Computed values

crystal & space group & case & method & remark & result \\
\hline
Ir1 Mo3 Ru1 W3 & R3, #146 & - & PBEsol & - & mean density of states in a window of roughly ±0.4 eV centred on E$_{F}$ 1.001 states/eV per atom \\
Ca1 In2 La1 Ni4 & Pmm2, #25 & neutral nickel antisite on the calcium site, supercell of 32 atoms & PBEsol & - & mean density of states in a window of roughly ±0.4 eV centred on E$_{F}$ 0.797 states/eV per atom \\
Cu2Al3 & P-3m1 & Pd substituting for Cu, 1 in 12 & r2SCAN & - & mean density of states in a window of roughly ±0.4 eV centred on E$_{F}$ 0.237 states/eV per atom \\
Cr1 Pd6 Sn1 & P4/mmm, #123 & neutral palladium antisite on the chromium site, supercell of 32 atoms & LDA & - & mean density of states in a window of roughly ±0.4 eV centred on E$_{F}$ 1.027 states/eV per atom; spin polarization around the Fermi energy 30.19 %; cell spin magnetic moment 8.464 Bohr magnetons; max. atomic spin moment m$_{s}$ 2.871 Bohr magnetons \\
Cu2 Ge1 Hg1 Se2 Te2 & C2, #5 & - & HSE12 & - & mean density of states in a window of roughly ±0.4 eV centred on E$_{F}$ 0.007 states/eV per atom \\
Al5 Ba4 Ca1 In1 & P$\bar{6}$m2, #187 & mercury at the aluminum position (4-fold site), 1/20 substitution & r2SCAN & - & mean density of states in a window of roughly ±0.4 eV centred on E$_{F}$ 0.565 states/eV per atom \\
Pt1 Si2 Ti1 & Pmn2$_{1}$, #31 & - & r²SCAN+D3(BJ)-ATM & - & mean density of states in a window of roughly ±0.4 eV centred on E$_{F}$ 0.430 states/eV per atom \\
Ca1 Cu12 & C2/m, #12 & - & HSEsol & - & mean density of states in a window of roughly ±0.4 eV centred on E$_{F}$ 0.237 states/eV per atom \\
Ga1 Si2 Ti5 & I4/mcm, #140 & neutral vacant titanium site (14-fold site), supercell of 32 atoms & HSEsol & - & mean density of states in a window of roughly ±0.4 eV centred on E$_{F}$ 0.700 states/eV per atom \\
Ge13 Si1 Sn2 & Cm, #8 & neutral vacant germanium site (site 11 of 13), supercell of 32 atoms & HSEsol & - & mean density of states in a window of roughly ±0.4 eV centred on E$_{F}$ 0.127 states/eV per atom \\
Al1 Ru6 Ti5 & Immm, #71 & - & r2SCAN & - & mean density of states in a window of roughly ±0.4 eV centred on E$_{F}$ 0.309 states/eV per atom \\
La2AuGa7 & P-4m2 & neutral Ga-on-La antisite, 30-atom cell & PBEsol & - & mean density of states in a window of roughly ±0.4 eV centred on E$_{F}$ 0.319 states/eV per atom \\
Y2Co2Ga & P4/mbm & neutral Co-on-Ga antisite, 30-atom cell & HSE06 & doubtful: the cells may be in different spin or electronic states, so their differences needn't come from the stated change & mean density of states in a window of roughly ±0.4 eV centred on E$_{F}$ 0.482 states/eV per atom; spin polarization around the Fermi energy -13.15 %; cell spin magnetic moment 16.35 Bohr magnetons; max. atomic spin moment m$_{s}$ 2.255 Bohr magnetons \\
hexagonal magnesium diboride & - & - & optB88-vdW & - & mean density of states in a window of roughly ±0.4 eV centred on E$_{F}$ 0.225 states/eV per atom \\
C7 Ge1 Si6 Sn2 & R3m, #160 & neutral vacant carbon site (site 6 of 7), supercell of 48 atoms & SCAN+rVV10 & - & mean density of states in a window of roughly ±0.4 eV centred on E$_{F}$ 0.116 states/eV per atom \\
Fe1 Nb6 Sn2 & P31m, #157 & lead at the tin position, 1/6 substitution & HSE06 & - & mean density of states in a window of roughly ±0.4 eV centred on E$_{F}$ 0.526 states/eV per atom \\
Ag1 In4 Zr5 & P4/mmm, #123 & cadmium at the indium position (site 1 of 2), 1/16 substitution & SOGGA11 & - & mean density of states in a window of roughly ±0.4 eV centred on E$_{F}$ 0.691 states/eV per atom \\
Co7 Rh5 & P3m1, #156 & silver at the rhodium position (site 4 of 5), 6.67% Ag-doped & HSE06 & doubtful: the run may have ended in a false, metastable or unconverged electronic or spin state & mean density of states in a window of roughly ±0.4 eV centred on E$_{F}$ 0.424 states/eV per atom; spin polarization around the Fermi energy -18.39 %; cell spin magnetic moment 52.52 Bohr magnetons \\
Pt2 Sn3 & P6$_{3}$/mmc, #194 & - & BEEF-vdW & - & mean density of states in a window of roughly ±0.4 eV centred on E$_{F}$ 0.371 states/eV per atom \\
Cu4 Hg1 Se4 Sn2 Te4 Zn1 & Amm2, #38 & - & r2SCAN & - & mean density of states in a window of roughly ±0.4 eV centred on E$_{F}$ 0.158 states/eV per atom; energy relative to the composition-weighted average of Cu$_{2}$HgSnSe$_{2}$Te$_{2}$ and Cu$_{2}$ZnSnSe$_{2}$Te$_{2}$ in their Fmm2 forms 3.822 meV per atom \\
Cr2 N5 Ti1 W2 & P3m1, #156 & neutral vacant tungsten site (site 1 of 2), supercell of 40 atoms & r2SCAN & - & mean density of states in a window of roughly ±0.4 eV centred on E$_{F}$ 0.466 states/eV per atom; spin polarization around the Fermi energy 35.69 %; cell spin magnetic moment 11.69 Bohr magnetons; max. atomic spin moment m$_{s}$ 2.238 Bohr magnetons \\
Ge3 Si5 Ti7 W1 & Pm, #6 & neutral vacant germanium site (next to 2 Ge, 2 Si, 7 Ti and 1 W), supercell of 32 atoms & PBEsol & - & mean density of states in a window of roughly ±0.4 eV centred on E$_{F}$ 0.727 states/eV per atom \\
Ru5Ir2Ni3 & P3m1 & Mo substituting for Ru (site 5 of 5), 20% Mo & OFR2 & - & mean density of states in a window of roughly ±0.4 eV centred on E$_{F}$ 1.128 states/eV per atom; spin polarization around the Fermi energy -24.25 %; cell spin magnetic moment 1.853 Bohr magnetons; max. atomic spin moment m$_{s}$ 0.667 Bohr magnetons \\
Sc4RhCo2Zn & R-3m & Ir substituting for Co, 12.5% Ir & PBEsol & - & mean density of states in a window of roughly ±0.4 eV centred on E$_{F}$ 0.571 states/eV per atom; cell spin magnetic moment 0.000 Bohr magnetons; max. atomic spin moment m$_{s}$ 0.000 Bohr magnetons \\